r2SCAN+rVV10 run on Y₂C₂HCl [C2/m, no. 12] finished: net spin moment = 0.0 μB/atom